First-principles data

Compound	Case	Functional	Remark	Minimum bond distance r_min(S–F) [Å]	Longest S–F bond length [Å]	Length of the S-N bond to the substrate [Å]	Vertical position with respect to the top non-H surface atom prior to adsorption [Å]
bare GaN (10-10) substrate	S atom (in F3S; bonded to 3 F, and to N of the surface) of reacted SF6 (split into F3S (on N), F (on N) and 2 × F (on Ga)), 1.01 nm⁻² coverage	r2SCAN+rVV10	other products may be lower	1.56	1.67	1.84	1.9